Within PBEsol, a neutral O vacancy in Cu2WMoO8 (P-1) (O-rich) is found to have a defect formation energy of 1.7 eV.

A neutral vacant N site (VN) in Mg2GeSiN4 (Pmn21) (N-rich) was studied in r2SCAN, where its defect formation energy equals 4.0 eV.

Within r²SCAN+rVV10, a neutral vacant Bi site (VBi) in Bi5As11O23 (P1) (Bi-rich) is found to have a defect formation energy of 1.6 eV.

Within r2SCAN, a neutral vacant O site (VO) in Co2Ag2O7 (Fd-3m) (O-rich) is found to have a defect formation energy of 0.2 eV.

Within r2SCAN, a neutral vacant Ni site (VNi) in Pd2NiTc3 (P21/m) (Ni-rich) is found to have a defect formation energy of 2.1 eV.

A neutral vacant N site (VN) in AlSc2N3 (C2/m) (N-rich) was studied in r2SCAN, where its defect formation energy equals 3.6 eV.

Within r2SCAN, a neutral vacant Mg site (VMg) in MgPb2CaO6 (R3) (Mg-rich) is found to have a defect formation energy of 8.8 eV.

A neutral Cu vacancy in Sc2CuAu (Fm-3m) (Cu-rich) was studied in r2SCAN, where its defect formation energy equals 0.8 eV.

Within r2SCAN, a neutral vacant Ca site (VCa) in Os3Nd2CaSi9 (Fmm2) (Ca-rich) is found to have a defect formation energy of 4.0 eV.

A neutral vacant Te site (VTe) in In2SbTe (P4/mmm) (Te-rich) was studied in r²SCAN+rVV10, where its defect formation energy equals 1.8 eV.

A neutral vacant N site (VN) in rock-salt ScN (Fm-3m) (N-rich) was studied in r2SCAN, where its defect formation energy equals 3.3 eV.

Within r2SCAN, a neutral N vacancy in TaMoN (P4/nmm) (N-rich) is found to have a defect formation energy of 3.4 eV.

A neutral vacant Zn site (VZn) in ZnKHTe (P21/m) (Zn-rich) was studied in r²SCAN+rVV10, where its defect formation energy equals 0.6 eV.

A neutral Ag vacancy in Ca6Ag2SnTe3 (C2/m) (Ag-rich) was studied in r²SCAN+rVV10, where its defect formation energy equals 0.1 eV.

Within r2SCAN, a neutral vacant O site (VO) in Ta3MnO6 (C2/m) (O-rich) is found to have a defect formation energy of 4.3 eV.

Within r²SCAN+rVV10, a neutral vacant As site (VAs) in As17H9S19 (P1) (As-rich) is found to have a defect formation energy of 0.8 eV.

A neutral In vacancy in In4Sb3Se (I-42m) (In-rich) was studied in r²SCAN+rVV10, where its defect formation energy equals -0.8 eV.

A neutral O vacancy in TaSbO5 (C2) (O-rich) was studied in HSE06, where its defect formation energy equals 2.6 eV.

Within r²SCAN+rVV10, a neutral Cu vacancy in Cu3VTe3Se (R3m) (Cu-rich) is found to have a defect formation energy of 0.7 eV.

A neutral vacant Ca site (VCa) in Cd3Ag2Mg3Ca4As8 (P3m1) (Ca-rich) was studied in r2SCAN, where its defect formation energy equals 5.0 eV.

A neutral vacant Cu site (VCu) in Cu2SrO2 (I41/amd) (Cu-rich) was studied in r2SCAN, where its defect formation energy equals 0.9 eV.

A neutral N vacancy in MnScHf3N5 (Cm) (N-rich) was studied in r2SCAN, where its defect formation energy equals 3.5 eV.

Within r²SCAN+rVV10, a neutral O vacancy in Ba4O3 (R-3m) (O-rich) is found to have a defect formation energy of 6.2 eV.

A neutral vacant O site (VO) in Ti5O25As6 (P-31c) (O-rich) was studied in HSE06, where its defect formation energy equals 1.7 eV.